Simulation summary

Q: What does LDA give for cubic Ba3Bi4Hf4K5O24 (P-43m)?
A: The cell volume per atom is 14 Å³/atom.